DFT results

crystal, space group, system, method, result
ilmenite NiO₃Ti (101̄4), No. 148, -, r2SCAN, VBM depth below vacuum 6.6 eV
orthorhombic GeN₆Sr₇, No. 60, -, AMSET (on r²SCAN's bands), electron mobility (μe) in the PD 96.2 cm2/V·s; mobility μp of holes in the photodiode material 1.7 cm2/V·s
monoclinic Ba₂IrO₆Rb, No. 14, -, "Meep, on r²SCAN", extinction ratio of the wire-grid polariser at a wavelength of 248 nm 0.5 dB; WGP transmittance at 248 nm 98 %
langasite-type Ba₃Ga₃O₁₄Si₂Ta, -, "temperature: 300, mass of: Ba, mass: 87.6", "Boltzmann equation in r²SCAN, with Ba's mass set to 87.6", "average lattice thermal conductivity at 300 K (BTE, r2SCAN) with the atomic mass of one element changed 2.85 W/m·K; phonon thermal conductivity κph in the highest-κ direction at 300 K, from the Boltzmann equation with r2SCAN and a modified mass for one element 3.67 W/m·K; lowest directional κL at 300 K (r2SCAN, phonon BTE, mass of one element altered) 2.44 W/m·K; κL,max/κL,min at 300 K (r²SCAN, BTE, mass of one element modified) 1.50; r2SCAN BTE isotope-pure κph at T = 300 K, averaged over directions, with one element assigned a different mass 2.86 W/m·K; mean relative phonon linewidth at 300 K (BTE, r2SCAN, one element's mass changed) 2.36 %"